[PBEsol] TaAg3S3Te (space group R3m, #160): static k value = 6
[PBEsol] LiIO3 (space group P63, #173), -1% axial strain in the [0001] direction: static k value = 9 [lab value: unstrained LiIO3 (P63): static permittivity 6.6 (for longitudinal-wave transducer element)]
[PBEsol] Cd3PCl3 (space group Pm, #6) (remark: doubtful): static k value = 8
[PBEsol] USrMg2O6 (space group R-3, #148): static k value = 13
[PBEsol] Fr2AsOF5 (space group I4mm, #107) (remark: doubtful: the cell isn't fully relaxed): static k value = 6
[PBEsol] CrNa2O4 (space group R-3, #148): static k value = 7
[r²SCAN] B4P3As (space group R3m, #160): static k value = 9
[PBEsol] cubic ZrO2 (space group Fm-3m): static k value = 40 [lab value: static permittivity 27.2 (cubic)]
[PBEsol] ZnLiRbTe2 (space group I-4m2, #119): static k value = 11
[PBEsol] PtCaO3 (space group P63mc, #186): static k value = 12
[PBEsol] M-YTaO4 (space group C2/c): static k value = 19
[PBEsol] ZnK2H4 (space group I4/mmm, #139): static k value = 30
[PBEsol] RbInP (space group C2/m) (remark: doubtful): static k value = 15
[PBEsol] BiCuO2 (space group P21/m, #11), (001) plane strained biaxially by -2.25% (remark: doubtful): static k value = 23
[PBEsol] RaSb2O6 (space group P-31m): static k value = 10
[PBEsol] InGaCdO4 (space group R3m) (remark: doubtful): static k value = 12